Simulation summary

compound  space group  experiment  functional  result
rhombohedral AlSc7N8  R-3m  -  DFT-PBE  heat of formation -1.80 eV/atom
gallium antimonide-I  -  band gap 0.7 eV (cubic, 300 K)  LAK  theoretical VBM–CBM gap 0.16 eV